LiOs (001) (space group P4/nmm) by PBE => surface energy 0.33 J/m²
LaBi2O4I (space group P4/mmm) by HSE06 => computed band gap Eg 2.05 eV
NaAlSiO4 (space group Pnma) by DD-r2SCANH => computed band gap Eg 9.19 eV
YAgS2 (space group P1) by r2SCAN => magnetic moment per atom 0.00 Bohr magnetons per atom